Computed values

| Crystal | Symmetry | Functional | Mean atomic volume [Å^3/atom] |
|---|---|---|---|
| Cs2CdBeAu2Te4 | C222 | r2SCANh | 35.4 |